gas-phase reaction Hf(NiPr2)(OMe)3 → Hf(OMe)3 + NiPr2 by a collision-limit estimate on r2SCAN-D4//PBE0-D3(BJ) (remark: not checked against measurements) → log10 k_∞ (s⁻¹), upper bound, 200 °C -17.6, log10 k_∞ (s⁻¹), upper bound, 300 °C -10.8, log10 k_∞ (s⁻¹), upper bound, 400 °C -6.1
gas-phase reaction ZrCl3(OAc) → ZrCl3 + OAc by a collision-limit estimate on CCSD(T)//PBE0-D3(BJ) (remark: not checked against measurements; the program warned about an electronic state) → log10 k_∞ (s⁻¹), upper bound, 200 °C -38.6, log10 k_∞ (s⁻¹), upper bound, 300 °C -28.6, log10 k_∞ (s⁻¹), upper bound, 400 °C -21.6
gas-phase reaction LaCp2(nPr) → LaCp2 + nPr by a collision-limit estimate on ωB97M-V//PBE0-D3(BJ) (remark: not checked against measurements) → log10 k_∞ (s⁻¹), upper bound, 200 °C -9.6, log10 k_∞ (s⁻¹), upper bound, 300 °C -4.4, log10 k_∞ (s⁻¹), upper bound, 400 °C -0.7
the gas-phase reaction AlMeCl2(thf) → AlMeCl2 + THF, thf: tetrahydrofuran by a collision-limit estimate on ωB97M-V//PBE0-D3(BJ) (remark: not checked against measurements) → log10 k_∞ (s⁻¹), upper bound, 200 °C 4.6, log10 k_∞ (s⁻¹), upper bound, 300 °C 7.1, log10 k_∞ (s⁻¹), upper bound, 400 °C 8.9